Simulation summary

crystal & method & remark & harmonic free energy of adsorption at 10 Pa (200 °C) [eV] & harmonic free energy of adsorption at 10 Pa (300 °C) [eV] & harmonic free energy of adsorption at 10 Pa (400 °C) [eV] \\
\hline
CH3CH(CH3)NCCH2 adsorbed on Al/Cu-terminated η2-CuAl (001) (b < c < a axis convention) & RPBE//rev-vdW-DF2 & the same calculation in rev-vdW-DF2 missed its lab check on binding energies & 0.00 & 0.31 & 0.61 \\